{"compound": "Ti5Co3", "space_group": "P4/mmm", "system": "at p = 9 GPa", "method": "LDA", "remark": "doubtful: the result may owe much to the strain of another method's geometry", "net magnetic moment μ [Bohr magnetons per atom]": 0.0}